Compound  Space group  Case  Method  Remark  Result
La3Pt3Ge  P-1  neutral La vacancy (15-fold site), 28-atom cell  DFT (PBEsol)  -  average DOS within approximately ±0.4 eV of the Fermi level 0.746 states/eV per atom
MgLa2VO6  R-3  (11-20) surface, 8.3 Å film  hybrid DFT (HSE06)  doubtful: the result may have an error that comes from the set-up or the analysis  maximum spin magnetic moment on a single atom 0.810 μB
Ba2PtAs2  C2/m, No. 12  (0 1 0)-oriented surface, 6.4 Å thick film  DFT (r2SCAN)  -  E_vac − EF 3.0 eV
Ir2Co3Ag  Pmm2, No. 25  -  PBEsol+DMFT  -  largest persistent d-electron local moment in the paramagnet 1.088 μB; maximum equal-time d-shell moment 1.707 μB; ratio of the quasiparticle effective mass to the band mass 2.262